{"compound": "AmAg2KTe4", "space_group": "No. 107", "method": "r2SCAN+rVV10", "(ρλ)_max (worst transport axis) [×10⁻¹⁶ Ω m²]": 486, "transport spin polarisation [%]": -45}
{"compound": "Pd2RuHf3", "space_group": "No. 123", "method": "r2SCAN meta-GGA", "(ρλ)_max (worst transport axis) [×10⁻¹⁶ Ω m²]": 39.4}
{"compound": "OsZrGe", "space_group": "No. 189", "method": "r2SCAN meta-GGA", "(ρλ)_max (worst transport axis) [×10⁻¹⁶ Ω m²]": 35.6}
{"compound": "Co2Sn3", "space_group": "P63/mmc", "method": "r2SCAN meta-GGA", "(ρλ)_max (worst transport axis) [×10⁻¹⁶ Ω m²]": 172}
{"compound": "Ni9La2Sb", "space_group": "No. 65", "method": "r2SCAN meta-GGA", "(ρλ)_max (worst transport axis) [×10⁻¹⁶ Ω m²]": 24.6, "transport spin polarisation [%]": -1}
{"compound": "CaLaPt8B2", "space_group": "P6/mmm", "method": "r2SCAN meta-GGA", "(ρλ)_max (worst transport axis) [×10⁻¹⁶ Ω m²]": 22.8}
{"compound": "BiIn6Zn", "space_group": "No. 12", "method": "r2SCAN meta-GGA", "(ρλ)_max (worst transport axis) [×10⁻¹⁶ Ω m²]": 12.4}
{"compound": "ScZrCo2", "space_group": "P4/mmm", "method": "r2SCAN meta-GGA", "(ρλ)_max (worst transport axis) [×10⁻¹⁶ Ω m²]": 14.3, "transport spin polarisation [%]": 56}